{"compound": "dissociation of adsorbed CH3NH2 into adsorbed CH2NH2 and adsorbed H on the Ru/Si-terminated (110) surface of CsCl-type RuSi", "method": "r²SCAN+rVV10//rev-vdW-DF2", "remark": "not checked against measurements", "energy change of the surface reaction, each species adsorbed on its own [eV]": 0.60}
{"compound": "isolated Fe⁰–Pd⁰ atom pair", "system": "lowest-energy electronic solution found, classical scattering integral over the repulsive part of the pair potential, energy as ECM", "method": "scalar-relativistic MP2", "remark": "not checked against measurements; less sure, as one determinant describes the pair poorly; far from CCSD(T), as second order isn't enough", "transport cross section at 100 eV [Å²]": 3.80, "transport cross section at 300 eV [Å²]": 2.43, "transport cross section at 1000 eV [Å²]": 1.38, "transport cross section at 3000 eV [Å²]": 0.747}